Calculated properties

bare Ru(0001) surface, bis(cyclopentadienyl)dimethylhafnium adsorbed on a full inhibitor layer of pyridine (bound by pyridine → pyridine*; 2.5 per nm²), 1.57 nm² cell, gas at 10 Pa by transition-state theory on rev-vdW-DF2//r2SCAN+rVV10 (remark: not checked against measurements; with estimated vibrations) -> log10 θ_eq of the intact molecule at 250 °C, neglecting reactions -8.3
Rh(EtCp)(chd) adsorbed on Rh(111), chd: 1,3-cyclohexadiene by optB88-vdW//rev-vdW-DF2 (remark: the same calculation in rev-vdW-DF2 missed its lab check) -> adsorption energy (negative values indicate binding) -1.52 eV, formation energy E_f with respect to solid rhodium and gaseous CH4 and H2 12.20 eV